Calculated properties

compound  space group  theory  bulk modulus [GPa]
barium chromium molybdenum oxide (Ba₃Cr₂MoO₉)  P6₃/mmc  r2SCAN  141
YMgAu intermetallic  P6̄2m  r2SCAN  77